According to r²SCAN, V4Fe5CoAl2 (space group I4/mmm) (remark: doubtful) has an E_form of -0.16 eV per atom.